Computed values

r2SCAN gives TmNiGe (thulium nickel germanide) (Pnma) an electrical resistivity due to phonon scattering at 300 K in the direction of highest conductivity (r²SCAN plus any spin-orbit coupling correction) of 24.17 μΩ·cm.